DFT results

| compound | method | remark | stretched Nb-Cl bond length in the TS geometry (bond breaking) [Å] | abs(ν$_{imag}$) at the TS, rigid slab [cm^-1] | net charge on the adsorbate at the saddle point (Bader partitioning) [e] | change in forward activation energy on including zero-point energy [eV] |
|---|---|---|---|---|---|---|
| Cl atom transfer from adsorbed NbCl$_{3}$ to the Si-terminated NbSi$_{2}$(10-12) surface, leaving NbCl$_{2}$* | rev-vdW-DF2 | the surface itself rearranges | 3.23 | 114 | -0.48 | -0.02 |